Computed values

Q: What does HSE06+D3 give for sulfuryl chloride (Fdd2, no. 43) (remark: doubtful: it relaxed to a cell whose proportions differ from the given one's by over 8%)?
A: The lowest optical phonon at the zone centre (negative if imaginary) is 13.42 cm⁻¹.

Q: What does r²SCAN give for strontium orthoplumbate (I4/mmm, no. 139) (at the lattice parameters of Sr<sub>2</sub>GeO<sub>4</sub>)?
A: The lowest optical phonon at the zone centre (negative if imaginary) is -68.11 cm⁻¹, the mean electronic relative permittivity is 3.969, the long-wavelength refractive index (mean over directions) is 1.992 and the birefringence (extraordinary less ordinary index) is 0.034.

Q: What does r²SCAN give for Hg<sub>7</sub>Se<sub>6</sub>Te (R3m, no. 160)?
A: The lowest optical phonon at the zone centre (negative if imaginary) is 12.81 cm⁻¹.

Q: What does HSE06+D3(BJ) give for Sn<sub>2</sub>PtS<sub>4</sub>Se<sub>2</sub> (P3m1, no. 156)?
A: The lowest optical phonon at the zone centre (negative if imaginary) is 29.47 cm⁻¹.

Q: What does r²SCAN give for Ti4Fe (I4/m)?
A: The lowest optical phonon at the zone centre (negative if imaginary) is 81.40 cm⁻¹.

Q: What does SOGGA give for VCo<sub>3</sub>Zn<sub>2</sub> (P4/mmm, no. 123)?
A: The lowest optical phonon at the zone centre (negative if imaginary) is 138.5 cm⁻¹.

Q: What does WC give for tellurium (R-3, no. 148) (external pressure of 1.5 GPa)?
A: The lowest optical phonon at the zone centre (negative if imaginary) is 62.26 cm⁻¹.

Task: estimate the PET-OMat-S (machine-learned potential) result for BaSrWMoO<sub>8</sub> (I-4, no. 82).
Answer: lowest optical phonon at the zone centre (negative if imaginary) 71.98 cm⁻¹

Q: What does r²SCAN give for K3RbAg2Bi2 (Pm)?
A: The lowest optical phonon at the zone centre (negative if imaginary) is 37.61 cm⁻¹.

Task: estimate the PET-OMat-S (machine-learned potential) result for Sr<sub>2</sub>N<sub>2</sub>H (C2/c, no. 15).
Answer: lowest optical phonon at the zone centre (negative if imaginary) 94.20 cm⁻¹

Task: estimate the optB88-vdW result for CdSbCl (P2<sub>1</sub>/m, no. 11).
Answer: lowest optical phonon at the zone centre (negative if imaginary) 25.08 cm⁻¹

Q: What does PET-OMat-S+D3(BJ) (machine-learned potential) give for IrPSe (Pmn2<sub>1</sub>, no. 31)?
A: The lowest optical phonon at the zone centre (negative if imaginary) is 121.4 cm⁻¹, the mean lattice thermal conductivity at 300 K is 57.50 W/(m K) and the mean lattice thermal conductivity at 300 K with a single isotope of each element is 60.01 W/(m K).